1. LaAgOSe (space group P4/nmm): HSE06 theoretical min. direct gap 2.163 eV, reciprocal of the direction-averaged inverse hole effective mass 0.523 m0, G_VRH 36.23 GPa, Young's modulus E in the Hill approximation 92.97 GPa, c11 143.2 GPa, c12 51.02 GPa
2. AlBN2 (space group P-4m2), external pressure of 10 GPa: DD-RSH-CAM theoretical min. direct gap 5.294 eV